Calculated properties

1. NH2- and NH-covered beta-phase Si3N4(0001) (6.0 and 6.0 per nm², respectively), surface N atom (bonded to 2 Si, and to Si of the adsorbate; 1.4 Å below the adsorbate-free surface's top heavy atom) beside the adsorbed product of the step N-H* + N-Si(SiCl3)Cl2* → (N)2Si(SiCl3)Cl* + HCl (earlier: Si2Cl6 binds at N-H and loses Cl as HCl; SiCl3 = trichlorosilyl), adsorption density 0.67 nm⁻²: r²SCAN on r²SCAN+rVV10 geometries (remark: the product may have lower forms) Bader charge of N (ground state) -2.30 e, Bader charge of N (with the core hole, counting its charge) -1.72 e